First-principles data

At the PBEsol level, Rb6Fr2Te3Se in Fmm2 shows an average electronic part of the relative permittivity of 3.655 and a long-wavelength index of refraction (isotropic average) of 1.912.
At the PET-OMAD-S (machine-learned potential) level, Ga5PBi2Sb2 in R3m shows a second-order elastic constant C44 of 20.99 GPa, a Voigt-Reuss-Hill Poisson ratio ν_VRH of 0.290, a longitudinal sound velocity v_l (polycrystalline) of 3.586 km s⁻¹, a polycrystalline transverse sound velocity of 1.951 km s⁻¹ and a θ_D^el of 213.7 K.
According to PBEsol0+SOC, Hg2Cd2SeTe3 in R3m has a calculated electronic band gap of 0.5 eV.
At the LDA level, ScAg4Al in F-43m (on the lattice of ScCu4Al) shows a density of states within about 0.2 eV of the Fermi energy of 0.262 states/eV per atom.
According to PBEsol, Ga3AlLa4 in Cm (remark: doubtful: the cell and its end members may not have kept one structure) has an enthalpy of mixing ΔH_mix from the Cmcm end members LaGa and LaAl of -1.672 meV per atom.
At the PBEsol level, Al4Nb2La in I4/mmm (remark: without LO-TO splitting) shows a highest optical phonon frequency at Γ of 337 1/cm.
At the MACE-MPA-0 (machine-learned potential) level, HgZnCu2Pt8 in I4/mmm shows a wavenumber of the lowest-lying optical phonon at the Brillouin zone centre (negative if imaginary) of 46.83 1/cm.
At the HSE06 level, Rh2PtCuAl4 in C222 shows a formation energy of -1.0 eV/atom.
At the r2SCAN+D3(BJ) level, MgLi2I4 in Cmmm (on the lattice of Li2CdI4) shows a wavenumber of the lowest-lying optical phonon at the Brillouin zone centre (negative if imaginary) of 50.96 1/cm, an average electronic part of the relative permittivity of 3.821 and a long-wavelength index of refraction (isotropic average) of 1.955.
According to Stillinger-Weber (force field), Hg3Cd3Se2Te4 in C222 has a polycrystalline transverse sound velocity of 1.643 km s⁻¹ and a θ_D^el of 172.9 K.
According to revTPSS, ZnAgHfMg in F-43m has a density of states within about 0.2 eV of the Fermi energy of 0.394 states/eV per atom and a Fermi velocity averaged over the Fermi surface of 6.483 10⁵ m/s.
According to PBEsol, Mg5CaSb4 in P-3m1 (remark: doubtful) has an average electronic part of the relative permittivity of 12.33 and a long-wavelength index of refraction (isotropic average) of 3.512.
At the N12-SX level, Be4S3O in P-43m shows a calculated lowest direct bandgap of 3.672 eV.
At the r2SCAN level, ZnMgSSe in R3m shows an ε_s of 8.
At the SevenNet-l3i5 (machine-learned potential) level, Al2ZnHf in I4/mmm (remark: without LO-TO splitting) shows a highest optical phonon frequency at Γ of 278 1/cm.
According to HSE06, Sn3Ge2CPb2 in R3m has an average volume per atom of 29 Å³/atom.
At the HSE06 level, Pt3Au2 in P-3m1 shows an average volume per atom of 16 Å³/atom.
According to DD-r2SCANH, chalcopyrite MgGeP2 has a calculated electronic band gap of 2.2 eV. In the lab, MgGeP2 (sphalerite, F-43m) shows a band gap of 2.0 eV.
At the r2SCAN+rVV10 level, AlB2N3 in Cm (at 4 GPa) shows a calculated electronic band gap of 3.3 eV.
According to HSE06, TiAl in P4/mmm has a density of states within about 0.2 eV of the Fermi energy of 0.514 states/eV per atom.
At the r2SCAN+D3(BJ) level, SrCaP in P2/m shows an average volume per atom of 38 Å³/atom.
At the PBEsol level, KSrNb2O6 in P4/mmm shows a bulk modulus of 191 GPa.
At the PBEsol level, AsSAt in P21/m shows a formation energy of -0.2 eV/atom.
According to HSE06, NaH3N3C3O3Cl in R3m (-2.25% biaxial strain in the (0001) plane, other dimensions held) has a calculated lowest direct bandgap of 6.599 eV.